DFT results

When rhombohedral Ca$_2$SbBr [R$\bar{3}$m] is calculated with PET-OMAD-S (machine-learned potential) (remark: without LO-TO splitting), the top optical phonon is 203 cm-1.